Crystal; System; Functional; Remark; Segregation energy at the most stable site, relative to a substitutional site in bulk Al3Sc (negative = favorable segregation) [eV]
Cu on the Sc site at the Σ11 (113)[1-10] symmetric tilt grain boundary in L1_2 Al3Sc; one solute atom per 1.11 nm²; DFT-r2SCAN; not checked against measurements; -1.12